First-principles data

When LuGaNb2O8 (Cm) is calculated with r2SCAN meta-GGA (remark: without LO-TO splitting), the highest-frequency Γ mode without LO–TO splitting is 899 1/cm.
When Zr5TaSi4 (P4/m) is calculated with DFT (PBEsol) (remark: without LO-TO splitting), the highest-frequency Γ mode without LO–TO splitting is 426 1/cm.